Calculated properties

- MgGeTi₂O₆ [R3]: rev-vdW-DF2 volumetric mass density 4.334 g/cm^3, average nearest-neighbor distance 1.939 Å, lattice parameter along the a axis 5.175 Å, lattice parameter c 14.31 Å, mean separation ⟨d⟩ between germanium and its 3 closest neighbors 2.207 Å, mean separation ⟨d⟩ between magnesium and its 3 closest neighbors 2.074 Å
- InAl$_{3}$AsSb$_{3}$ [R3m]: DFT (PBEsol) volumetric mass density 4.577 g/cm^3, average nearest-neighbor distance 2.590 Å, lattice parameter along the a axis 8.667 Å, lattice parameter c 10.64 Å, mean separation ⟨d⟩ between aluminum and its 4 closest neighbors 2.628 Å, mean separation ⟨d⟩ between indium and its 4 closest neighbors 2.748 Å
- Fe$_{3}$V$_{2}$Ti [P-3m1]: DFT (PBEsol) volumetric mass density 7.487 g/cm^3, average nearest-neighbor distance 2.446 Å, lattice parameter along the a axis 4.046 Å, lattice parameter c 4.963 Å, mean separation ⟨d⟩ between titanium and its 8 closest neighbors 2.485 Å, mean separation ⟨d⟩ between vanadium and its 8 closest neighbors 2.476 Å
- Al₂RhIrRu₂Ti₂ [I4mm]: DFT (r2SCAN) volumetric mass density 9.629 g/cm^3, average nearest-neighbor distance 2.609 Å, lattice parameter along the a axis 4.316 Å, lattice parameter c 11.98 Å, mean separation ⟨d⟩ between rhodium and its 14 closest neighbors 2.812 Å, mean separation ⟨d⟩ between iridium and its 14 closest neighbors 2.812 Å
- Mg$_{3}$SiO$_{5}$ [P4/nmm]: DFT (PBE) volumetric mass density 3.115 g/cm^3, average nearest-neighbor distance 1.813 Å, lattice parameter along the a axis 6.462 Å, lattice parameter c 4.622 Å, mean separation ⟨d⟩ between magnesium and its 5 closest neighbors 2.116 Å
- In$_{4}$SrBa$_{3}$O$_{10}$ [P1]: DFT (PBE) volumetric mass density 5.950 g/cm^3, average nearest-neighbor distance 2.229 Å, lattice parameter along the a axis 6.027 Å, lattice parameter b 6.216 Å, lattice parameter c 9.362 Å, mean separation ⟨d⟩ between barium and its 7 closest neighbors 2.815 Å
- Ga$_{4}$In$_{3}$Al$_{5}$As$_{12}$ [P1]: DFT (PBE) volumetric mass density 4.599 g/cm^3, average nearest-neighbor distance 2.499 Å, lattice parameter along the a axis 7.937 Å, lattice parameter b 8.247 Å, lattice parameter c 10.67 Å, mean separation ⟨d⟩ between indium and its 4 closest neighbors 2.642 Å
- BaSrTi2Te6 [P-6m2]: DFT (r2SCAN) volumetric mass density 5.628 g/cm^3, average nearest-neighbor distance 2.983 Å, lattice parameter along the a axis 7.645 Å, lattice parameter c 6.333 Å, mean separation ⟨d⟩ between barium and its 12 closest neighbors 3.823 Å, mean separation ⟨d⟩ between strontium and its 12 closest neighbors 3.820 Å